First-principles data

With r²SCAN, we obtain for the (013) facet of orthorhombic ZrNb<sub>2</sub>Tc (Immm) a work function Φ of 3.67 eV.

Calculations on the (312) facet of orthorhombic Sc<sub>2</sub>Nb<sub>3</sub>Si<sub>3</sub> (Cmcm) with r²SCAN yield a work function Φ of 3.85 eV.

Calculations on the (010) facet of monoclinic Tb<sub>2</sub>Ir<sub>2</sub>Pb (C2/c) with r²SCAN yield a work function Φ of 3.58 eV.

With r²SCAN, we obtain for the (321) facet of tetragonal W<sub>5</sub>Ge<sub>3</sub> (I4/mcm) a work function Φ of 4.52 eV.

Calculations on the (210) surface of NbPdGe (Pnma) with r2SCAN+rVV10 yield a work function Φ of 4.71 eV.

Calculations on the (105) facet of tetragonal MnCo<sub>5</sub>Al<sub>4</sub> (P4/mmm) with r²SCAN yield a work function Φ of 4.60 eV.

Calculations on the (100) facet of monoclinic CsGaP (C2/m) with r2SCAN+rVV10 yield a work function Φ of 1.78 eV.

Calculations on the (001) surface of TaNiSi (Pnma) (no spin) with r2SCAN+rVV10 yield a work function Φ of 4.69 eV.